DFT results

r²SCAN+rVV10 predicts that MgP2O4F4 (C2/c) has a density of 2.86 g/cm^3, an energy above the lowest-energy combination of other phases of -8 meV per atom and a cohesion energy of 5.00 eV/atom.
DFT-r2SCAN predicts that tetragonal CsAlSiS4 (I-4) has an E_form of -1.27 eV/atom.
DFT-PBE gives monoclinic Pd7Ga2 intermetallic (C2/m) a density of 10.80 g/cm^3, an energy above the lowest-energy combination of other phases of 30 meV per atom, a cohesion energy of 3.88 eV/atom and an electronic DOS g(EF) of 0.46 per eV per atom.
r²SCAN+rVV10 predicts that tetragonal NiBr2 (nickel bromide) (I41/amd) has a density of 5.25 g/cm^3, an energy above the lowest-energy combination of other phases of 101 meV per atom and a cohesion energy of 3.22 eV/atom. Experimentally, NiBr2 (R-3m) has a cohesive energy of 2.96 eV per atom (heats of formation). Experimentally, NiBr2 (phase not stated) has a density of 5.098 g/cm³ (first of two forms, not specified which, pycnometry).
DFT-HSE06 predicts that monoclinic NiPtSi2S2 (P21) has a theoretical minimum direct band gap of 1.72 eV.
DFT-r2SCAN predicts that Mn2Se3 (P-6m2) has an E_form of -0.71 eV/atom.
r²SCAN+rVV10 predicts that InF3 (R-3c) has a theoretical band gap of 5.10 eV. As measured, InF3 (R-3c) has a band gap of 8.2 eV.
r²SCAN+rVV10 predicts that tetragonal NiP (nickel phosphide) (I4/mmm) (nonmagnetic calculation) has a density of 4.93 g/cm^3, a cohesion energy of 4.60 eV/atom and an electronic DOS g(EF) of 0.666 per eV per atom.
DFT-HSE06 predicts that cubic CsPbH3 (cesium lead hydride) (Pm-3m) has a theoretical minimum direct band gap of 0.44 eV.
DFT-PBE gives cubic Li2Zn3S4 (lithium zinc sulfide) (P-43m) an E_form of -0.97 eV/atom.
r²SCAN+rVV10 predicts that Mg(HF2)2 (P4/nbm) has a volume of 8.5 Å³ per atom.
DFT-r2SCAN predicts that hexagonal Mn2(CN2)S (P-6m2) has a density of 3.76 g/cm^3, an energy above the lowest-energy combination of other phases of 46 meV per atom and a cohesion energy of 4.97 eV/atom.